First-principles data

According to r2SCAN+rVV10, a Hf atom (bonded to 3 N and 5 C, and to 2 O of the surface) of intact adsorbed HfCp(NMe2)3 on bare monoclinic HfO2(-111) (coverage 0.76 per nm²) has a shortest bond length Hf-N of 2.11 Å, a longest bond length Hf-N of 2.34 Å, a shortest bond length Hf-C of 2.52 Å, a longest bond length Hf-C of 2.62 Å, a shortest bond length Hf-O (to the surface) of 2.16 Å and a longest bond length Hf-O (to the surface) of 2.52 Å.
At the r2SCAN+rVV10 level, a Hf atom (in C12H33HfN4; bonded to 4 N, and to 2 O of the surface) of reacted Hf(NEtMe)4 (turned into C12H33HfN4 (with H from the slab, on O)) on amorphous SiO2 with 4.1 OH per nm² (coverage 0.69 per nm²) (remark: one small patch, and a learned potential made the glass; the surface is metastable, as it has a lower form; other products may be lower) shows a shortest bond length Hf-N of 2.04 Å, a longest bond length Hf-N of 2.50 Å, a shortest bond length Hf-O (to the surface) of 2.22 Å, a longest bond length Hf-O (to the surface) of 2.47 Å and a height above the adsorbate-free surface's top heavy atom of 1.2 Å.